PBEsol run on Ag₅AuSn₂ (Amm2, orthorhombic) (remark: doubtful: the cell and its end members may not have kept one structure) finished: energy of mixing from Au3Sn and Ag3Sn in the Cmcm structure = -7.757 meV/atom